Q: What does r2SCAN give for Bi replacing Te (Bi(Te)) (next to 3 Cd and 1 Zn) in Cd₃ZnSeTe₃ [Pmm2] (1-in-12 replacement)?
A: The total magnetization of the cell is 1 μ_B and the max. atomic spin moment m_s is 0.201 μ_B.

Task: estimate the vdW-DF result for In replacing Li (In(Li)) in LiLa₂FeO₆ [R-3] (1-in-4 replacement) (remark: not the ground state).
Answer: total magnetization of the cell 10 μ_B and max. atomic spin moment m_s 2.016 μ_B

Task: estimate the PBEsol result for a neutral Ti vacancy (V(Ti)) in TiMnO₄ [P2₁/c] (36-atom host supercell) (remark: doubtful: the moment doesn't fit the electron count, so bands are partly filled on this k-mesh).
Answer: total magnetization of the cell 3.698 μ_B and max. atomic spin moment m_s 2.246 μ_B

Task: estimate the r2SCAN+D3(BJ) result for Ca replacing Na (Ca(Na)) in CsNaPH [P3m1] (1-in-9 replacement).
Answer: total magnetization of the cell 1 μ_B

Task: estimate the PBEsol result for Mg replacing Ge (Mg(Ge)) (site 1 of 2) in germanium disulphide (GeS₂) [Fdd2] (1-in-12 replacement).
Answer: total magnetization of the cell 2 μ_B and max. atomic spin moment m_s 0.304 μ_B

Task: estimate the BEEF-vdW result for Ba substituting for Cs in CsAuNH3 [C2/c] (1 in 8) (remark: doubtful).
Answer: total magnetization of the cell 0.208 μ_B and max. atomic spin moment m_s 0.007 μ_B

Q: What does r2SCAN+rVV10 give for Br replacing Se (Br(Se)) (site 2 of 3) in Na₂GeSe₃ [P2₁/c] (1-in-24 replacement)?
A: The total magnetization of the cell is 1 μ_B and the max. atomic spin moment m_s is 0.223 μ_B.

Task: estimate the vdW-DF-cx result for a neutral Bi vacancy (site 2 of 4) in Bi4Sb2SeTe8 [P3m1] (45-atom cell) (remark: doubtful: the moment doesn't fit the electron count, so bands are partly filled on this k-mesh).
Answer: total magnetization of the cell 1.189 μ_B and max. atomic spin moment m_s 0.197 μ_B

Task: estimate the LAK result for a neutral K vacancy in KInH [R-3m] (24-atom cell) (remark: doubtful: the moment doesn't fit the electron count, so bands are partly filled on this k-mesh).
Answer: total magnetization of the cell 0.556 μ_B and max. atomic spin moment m_s 0.051 μ_B

Task: estimate the r2SCAN result for Pt replacing W (Pt(W)) in strontium tungsten oxide (SrWO₄) [C2/c] (1-in-4 replacement).
Answer: total magnetization of the cell 2 μ_B and max. atomic spin moment m_s 0.576 μ_B

Q: What does GAM give for In replacing Mg (In(Mg)) in ordered Mg₀.₂₅Cd₀.₇₅Po [I-42m] (1-in-4 replacement) (remark: doubtful)?
A: The total magnetization of the cell is 0.463 μ_B and the max. atomic spin moment m_s is 0.067 μ_B.

Task: estimate the r2SCAN result for P replacing O (P(O)) (site 1 of 4) in ordered Mg₀.₈₇₅Zn₀.₁₂₅O [Pmmm] (1-in-16 replacement).
Answer: total magnetization of the cell 0.999 μ_B and max. atomic spin moment m_s 0.328 μ_B

Q: What does TPSS give for Re substituting for V in CaV2O6 [C2/m] (25% Re)?
A: The total magnetization of the cell is 2 μ_B and the max. atomic spin moment m_s is 0.824 μ_B.

Q: What does r2SCAN give for a neutral As-on-Al antisite in GaAl2BAs4 [Pmm2] (64-atom cell)?
A: The total magnetization of the cell is 0.000 μ_B and the max. atomic spin moment m_s is 0.000 μ_B.

Task: estimate the r2SCAN result for Si substituting for O (2-fold site) in palmierite-type Ba3Nb2O8 [R-3m] (1 in 32).
Answer: total magnetization of the cell 2 μ_B

Task: estimate the PBEsol result for a neutral Zn vacancy (V(Zn)) in Mg₂CdZn₂O₅ [C2] (30-atom host supercell).
Answer: total magnetization of the cell 2 μ_B and max. atomic spin moment m_s 0.291 μ_B